DFT results

crystal, space group, system, theory, remark, result
"indium zinc oxide (amorphous, 5 In per 1 Zn)", -, "O atom (bonded to 3 In and 1 Zn; 2.88 Å from the defect) at an O vacancy holding one H (charge +1; as H on metal; the missing O was bonded to 1 In and 2 Zn; nearest metals Zn at 1.8 Å, Zn at 1.9 Å, In at 2.0 Å, In at 3.2 Å and In at 3.7 Å)", DFT-r2SCAN, "not checked against measurements; a learned potential made the glass; without the cell's charged background, about 0.2 eV higher per unit of positive charge; with the core hole its sign may differ", "O 1s XPS binding energy shift (initial-state approximation) referenced to the mean of all O sites in the defect-free film 0.42 eV; initial-state contribution to the O 1s binding energy shift, referenced to the same atom with no defect present 0.26 eV"
reaction Ir(hfac)(CO)2* → Ir(hfac)(CO)* + CO* on Ir(211) precovered with 4.4 Al per nm², -, "1.82 nm² cell, hfac: hexafluoroacetylacetonate", RPBE//rev-vdW-DF2, it may split as it lands, activation energy from the adsorbed reactant 0.33 eV
NiSi, Pnma, "Pt-N pair (Pt on Ni's site and N off-centre on a vacant Ni site), MnP type structure, 96-site supercell, 3.45 Å apart, on lattice sites 3.34 Å apart, sharing 1 host neighbour, N beside 3 Si and 1 Ni", DFT-r2SCAN, -, change in relaxation volume upon pair formation -0.1 Å3; largest shift in position of any host atom 0.48 Å; partial charge on platinum from Bader analysis -1.66 e; d_min(Pt-Si) 2.38 Å; distance of the platinum atom from its nominal lattice position 0.08 Å; partial charge on nitrogen from Bader analysis -2.19 e
hydroxylated MgO(111) with 13.1 bridging OH groups per nm², -, "band of the O-H stretch of OH bonded to three Mg (2 modes per cell) at the reacting site after the step O-H* + Hf(NMe2)4 → O-Hf(NMe2)3* + HNMe2, 0.9 nm² cell", r2SCAN+rVV10, such values missed their lab check in r2SCAN+rVV10; the product may have lower forms, intensity-weighted mean harmonic frequency 3863 cm⁻¹; ν_anh (Morse estimate) 3675 cm⁻¹; vibrational wavenumber in the harmonic approximation with hydrogen exchanged for deuterium 2813 cm⁻¹